## LaRuRh2B [P4/mmm]
r2SCAN results
G: 80.0 GPa
E: 209 GPa
Poisson's ratio σ: 0.31
D_calc: 9.83 g cm⁻³
bulk modulus −V(∂P/∂V): 180 GPa
elastic anisotropy (universal index): 0.51